Computed values

r²SCAN's harmonic phonons run on lutetium yttrium carbide (Lu₂Y₂C₃) (I2₁3) finished: band-gap ZPR (fixed lattice, r2SCAN phonons) = -66 meV, phonon-induced bandgap shift ΔE_g at T = 300 K (r2SCAN phonons, no thermal expansion) = -92 meV
r²SCAN's harmonic phonons run on chalcopyrite copper aluminum disulfide finished: band-gap ZPR (fixed lattice, r2SCAN phonons) = -95 meV, phonon-induced bandgap shift ΔE_g at T = 300 K (r2SCAN phonons, no thermal expansion) = -150 meV
r²SCAN's harmonic phonons run on monticellite (calcium magnesium orthosilicate) finished: band-gap ZPR (fixed lattice, r2SCAN phonons) = -665 meV, phonon-induced bandgap shift ΔE_g at T = 300 K (r2SCAN phonons, no thermal expansion) = -785 meV
r²SCAN's harmonic phonons run on lithium magnesium indium telluride (LiMgInTe₃) (Cc) finished: band-gap ZPR (fixed lattice, r2SCAN phonons) = -104 meV, phonon-induced bandgap shift ΔE_g at T = 300 K (r2SCAN phonons, no thermal expansion) = -292 meV
r²SCAN's harmonic phonons run on GaSi₃C₃N (R3m) finished: band-gap ZPR (fixed lattice, r2SCAN phonons) = -229 meV, phonon-induced bandgap shift ΔE_g at T = 300 K (r2SCAN phonons, no thermal expansion) = -262 meV